crystal, symmetry, theory, a-axis lattice constant [Å], b-axis lattice constant [Å], unit-cell parameter c [Å]
SrAlVO5, C2/c, r²SCAN, 6.778, 9.062, 6.845